Calculated properties

PBE+D3(BJ) gives Mo2PS2 [R-3m, rhombohedral] a cell volume per atom of 15.7 Å³ per atom.
PBE predicts that TiGeSi4N8 [I-4, tetragonal] (remark: doubtful) has a hole effective mass mh* harmonically averaged over directions of 2.257 mₑ.
LDA predicts that HfSnS4 [P3m1, trigonal] (+1.5% [1-100]/[11-20] shear strain) (remark: doubtful) has a CBM effective mass of 0.48 mₑ.
PBE gives Cu2SnMoTe6 [R3, rhombohedral] a volumetric mass density of 6.497 g/cc, an average nearest-neighbor distance ⟨dNN⟩ of 2.623 Å, a unit cell dimension a of 7.142 Å, a c lattice constant of 19.22 Å and an average distance from the Te site to its first coordination shell of 2.609 Å.
PBE predicts that Rb2PbSnI6 [P4/mmm, tetragonal] has a CBM effective mass of 0.14 mₑ.
PBE+D3(BJ) predicts that ε-InSe [P-6m2, hexagonal] (-3% (0001) biaxial strain) has a lowest zone-center optical phonon frequency (negative if imaginary) of 18.75 cm-1.
r2SCAN+rVV10 predicts that PtNi2 [Immm, orthorhombic] has a net magnetization of 0.66 μ_B/atom.
PBE predicts that GaAlN2O8 [C2, monoclinic] (-0.8% (001) biaxial strain) has a distance from Ga to its farthest first-shell neighbor of 1.928 Å and a relative change in the (001) interplanar spacing of 0.586 %.
PBE gives B2 CuZr a unit cell dimension a of 3.271 Å, a volumetric mass density of 7.346 g/cc, an average nearest-neighbor distance ⟨dNN⟩ of 2.832 Å, a shortest center-to-vertex distance in the Zr coordination polyhedron of 2.832 Å and a distance from Zr to its farthest first-shell neighbor of 2.832 Å. Experiment gives CuZr (Pm-3m) a = 3.262 Å (CsCl type). Experiment gives CuZr (amorphous) a density of 7.3 g/cm³ (metallic glass).
LDA predicts that cubic perovskite BaMoO3 has an electronic DOS in a window of about ±0.2 eV centered on the Fermi energy of 0.392 states/eV per atom.
PBE+U gives AgBiMn2O6 [Cmmm, orthorhombic] a cell volume per atom of 11.4 Å³ per atom.
MACE-MPA-0 (machine-learned potential) predicts that Ag2InScO4 [P-3m1, trigonal] has an isotropic shear modulus μ (Hill approximation) of 34.15 GPa, a modulus of elasticity (Hill average) of 92.62 GPa, a stiffness matrix element C11 of 164.1 GPa, a stiffness matrix element C12 of 59.60 GPa, a stiffness matrix element C13 of 66.77 GPa and a stiffness matrix element C33 of 282.2 GPa.
MACE-MPA-0 (machine-learned potential) predicts that layered perovskite Sr2TiO4 has an isotropic shear modulus μ (Hill approximation) of 69.58 GPa, a modulus of elasticity (Hill average) of 175.0 GPa, a stiffness matrix element C11 of 223.3 GPa, a stiffness matrix element C12 of 62.77 GPa, a stiffness matrix element C13 of 76.66 GPa and a stiffness matrix element C33 of 203.3 GPa.
PET-OMAD-S (machine-learned potential) predicts that YGa2N3 [Immm, orthorhombic] (remark: without LO-TO splitting) has a highest phonon wavenumber at q = 0 (without LO–TO splitting) of 565 cm-1.
PBE+U predicts that MnIO4 [Pnma, orthorhombic] has a cell volume per atom of 13.9 Å³ per atom.
PBEsol+U gives La2CrVO6 [R-3, rhombohedral] (remark: not the ground state) a net magnetization of 0.50 μ_B/atom.
PBE gives rhombohedral YOF (+1.2% (0001) biaxial strain) a hole effective mass mh* harmonically averaged over directions of 2.586 mₑ.
SevenNet-0 (machine-learned potential) gives InGaZnO4 [Imma] a cell volume per atom of 12.1 Å³ per atom.
PBE predicts that TiMoB3 [Cmcm, orthorhombic] has an electronic DOS in a window of about ±0.2 eV centered on the Fermi energy of 0.401 states/eV per atom.
PET-OMAD-S (machine-learned potential) gives ordered Hg0.5Zn0.5Se [R3m, rhombohedral] a lowest zone-center optical phonon frequency (negative if imaginary) of 31.54 cm-1.
r2SCAN gives a 2D sheet of PtS2 an ionization energy of 6.64 eV.
PBEsol predicts that PtPdSi2 [Pmn21] (-3% uniaxial strain along [010]) has an electronic DOS in a window of about ±0.2 eV centered on the Fermi energy of 0.235 states/eV per atom, an E_strain of 9.029 meV per atom and a σ_uniaxial (tensile > 0) of -6.691 GPa.
PBE+U gives Cs2VO3F [Pnma, orthorhombic] a net magnetization of 0.00 μ_B/atom.
revTPSS gives WS3 [P4/ncc, tetragonal] a hole effective mass mh* harmonically averaged over directions of 0.954 mₑ.